DFT results

Q: What does r2SCAN on r2SCAN+rVV10 geometries give for a surface In atom (bonded to 4 O, and to Cl of the adsorbate; 1.1 Å below the adsorbate-free surface's top heavy atom) beside intact adsorbed Si2Cl6 on bare a-InGaZnO₄ (adsorbate coverage of 0.86 per nm²) (remark: one small patch, and a learned potential made the glass; at best metastable, as a reacted form is lower)?
A: The net Bader charge of the indium atom in the ground state is 1.86 e and the final-state partial charge on In from Bader analysis, including the charge of the core hole is 2.29 e.